{"compound": "K2LiAlH6", "space_group": "R-3m", "system": "H vacancy, site 18h at 0.14 0.86 0.46", "method": "r2SCAN with HSE06 band edges", "luminescence band width at 300 K for capture of a hole by the defect with charge 0 [eV]": 0.79}
{"compound": "rhombohedral ThNF (thorium nitride fluoride)", "space_group": "R-3m", "system": "N(i) defect", "method": "r2SCAN with HSE06 band edges", "photoluminescence linewidth at 300 K for recombination of a conduction-band electron with the defect in charge state 0 [eV]": 0.67}
{"compound": "monoclinic Sr3Al2P4", "space_group": "C2/c", "system": "Al(P) defect, 8f lattice site located at 0.12, 0.32, 0.02", "method": "r2SCAN with HSE06 band edges", "luminescence band width at 300 K for capture of a hole by the defect with charge -1 [eV]": 0.33}
{"compound": "monoclinic V2O3(SeO4)2", "space_group": "C2/c", "system": "Cl(O) defect, 8f lattice site located at 0.15, 0.12, 0.91", "method": "r2SCAN with HSE06 band edges", "luminescence band width at 300 K for capture of a hole by the defect with charge 0 [eV]": 0.58}